Formula  System  Theory  Remark  Thermodynamic threshold energy at 0 K [eV]
gas-phase negative ion formation via e⁻ + MoCl2 → MoCl⁻ + Cl  -  ωB97M-V//ωB97X-D3(BJ)  not checked against measurements; a ground state's spin is unsure  2.82
the gas-phase dissociative electron attachment e⁻ + SiF(OH)3 → SiF(OH)2 + OH⁻  -  ωB97M-V//ωB97X-D3(BJ)  not checked against measurements  4.21
Br-atom loss on electron ionization of gaseous HfClBr3 (products: HfClBr2⁺ + Br + 2 e⁻)  -  CCSD(T)//ωB97X-D3(BJ)  not checked against measurements  12.17
dissociative (e,2e) reaction of gas-phase WH2 leading to neutral WH and the H⁺ ion  -  CCSD(T)//ωB97X-D3(BJ)  not checked against measurements  16.42
dissociative (e,2e) reaction of gas-phase C2HF5 leading to neutral CHF2CF2 and the F⁺ ion  parent molecule: pentafluoroethane  CCSD(T)//ωB97X-D3(BJ)  -  22.72
dissociative ionization of gaseous PdS by electron impact to form Pd⁺ + S + 2 e⁻  -  r²SCAN-D4//ωB97X-D3(BJ)  not checked against measurements; includes a large, rough spin-orbit shift  11.65
gas-phase ion-pair formation e⁻ + ZnF(acac) → ZnF⁻ + acac⁺ (rearranged) + e⁻  acac: acetylacetonato  r²SCAN-D4//ωB97X-D3(BJ)  not checked against measurements  10.55
Cl⁻ production by DEA to gas-phase ZnCl(NSi2H6) with Zn(NSi2H6) as the neutral fragment  -  B2GP-PLYP-D3(BJ)//ωB97X-D3(BJ)  not checked against measurements  0.95